Calculated properties

[Boltzmann equation in PBEsol] AcTaO₄ (Cmc2₁), temperature: 300: isotropic average of κ_ph at room temperature from the Peierls-Boltzmann equation at the PBEsol level = 2.72 W/mK
[r²SCAN] Li₂SrTiO₄ (I-42m): enthalpy of formation = -2.9 eV/atom
[r²SCAN] Mo₂CuB₃ (P-6m2): net magnetization = 0.0 Bohr magnetons per atom
[crystal optics for second-harmonic generation (r2SCAN's bands, shifted to HSE06's gap)] Li₂Al₂SiS₆ (Fdd2), wavelength: 1064: birefringent walk-off at the best phase-matching orientation for a 1064 nm pump = 1.1 degrees, refractive-index anisotropy at 1064 nm = 0.064, shortest phase-matched second-harmonic wavelength = 488 nm